- F4HLi5 (#166), zinc-for-lithium substitution (Zn_Li) (site 2 of 3), sublattice concentration 1/20: DFT-r2SCAN (remark: doubtful: the result may have an error that comes from the set-up or the analysis) average distance from the dopant site to its 6 nearest neighbors 2.158 angstrom
- Ba2O5W (#62), lead-for-tungsten substitution (Pb_W), sublattice concentration 1/4: DFT-r2SCAN (remark: doubtful: the cells may differ in a second way, such as a distortion that only some of them made, so their differences needn't come from the stated change) average distance from the dopant site to its 6 nearest neighbors 2.245 angstrom
- Ag3LaNi2 (#191), aluminum-for-nickel substitution (Al_Ni), sublattice concentration 1/12: DFT-r2SCAN (remark: doubtful: the result may have an error that comes from the set-up or the analysis) average distance from the dopant site to its 6 nearest neighbors 2.678 angstrom
- ilmenite-type calcium tin oxide, hafnium-for-calcium substitution (Hf_Ca), sublattice concentration 1/6: DFT-HSE06 average distance from the dopant site to its 6 nearest neighbors 2.129 angstrom, change in average atomic volume 0.971 %
- tantala (Ta2O5) (#59), cerium-for-tantalum substitution (Ce_Ta), x_Ce = 12.5%: DFT-PBEsol average distance from the dopant site to its 6 nearest neighbors 2.361 angstrom, change in average atomic volume -0.580 %
- In3Pd2 (#164), lead-for-indium substitution (Pb_In) (6-fold site), x_Pb = 3.7%: DFT-r2SCAN (remark: doubtful: differences from other cells or methods may come from unequal k-meshes, smearings or other settings) average distance from the dopant site to its 6 nearest neighbors 2.832 angstrom
- O6Ru2Sr (#162), indium-for-ruthenium substitution (In_Ru), x_In = 16.7%: DFT-r2SCAN average distance from the dopant site to its 6 nearest neighbors 2.155 angstrom
- CoNb3S6 (P6322), Sb substituting for Nb (site 1 of 2), 1 in 12: DFT-r2SCAN average distance from the dopant site to its 6 nearest neighbors 2.668 angstrom, change in average atomic volume 2.640 %
- Cl6RbScTl2 (#146), zinc-for-thallium substitution (Zn_Tl) (site 1 of 2), x_Zn = 25%: DFT-PBEsol average distance from the dopant site to its 6 nearest neighbors 2.905 angstrom, change in average atomic volume -9.722 %
- In3S4 (I41/amd), Zn substituting for In (6-fold site), 1 in 12: DFT-r2SCAN average distance from the dopant site to its 6 nearest neighbors 2.561 angstrom, change in average atomic volume -2.310 %
- CrN3Ti2 (#12), bismuth-for-titanium substitution (Bi_Ti) (site 2 of 3), x_Bi = 25%: DFT-r2SCAN average distance from the dopant site to its 6 nearest neighbors 2.787 angstrom, change in average atomic volume 27.40 %
- MoReSn2S8 (P-6m2), W substituting for Mo, 1 in 4: r2SCAN+D3(BJ) average distance from the dopant site to its 6 nearest neighbors 2.449 angstrom, change in average atomic volume -0.010 %
- tausonite (STO), gold-for-titanium substitution (Au_Ti), x_Au = 25%: DFT-r2SCAN (remark: doubtful: the cell's symmetry or starting geometry may have kept it from a lower structure) average distance from the dopant site to its 6 nearest neighbors 2.037 angstrom
- Mg5O6Zn (#123), gold-for-zinc substitution (Au_Zn), sublattice concentration 1/4: DFT-r2SCAN average distance from the dopant site to its 6 nearest neighbors 2.277 angstrom, change in average atomic volume 2.113 %
- Cr3N7Ti4 (#107), lead-for-titanium substitution (Pb_Ti) (site 2 of 4), x_Pb = 12.5%: DFT-PBEsol (remark: not the ground state) average distance from the dopant site to its 6 nearest neighbors 2.707 angstrom, change in average atomic volume 15.18 %
- ordered PbSe0.5Te0.5 (#6), bismuth-for-tellurium substitution (Bi_Te) (site 3 of 3), sublattice concentration 1/6: DFT-r2SCAN (remark: doubtful: the cells may differ in a second way, such as a distortion that only some of them made, so their differences needn't come from the stated change) average distance from the dopant site to its 6 nearest neighbors 3.203 angstrom, change in average atomic volume -0.820 %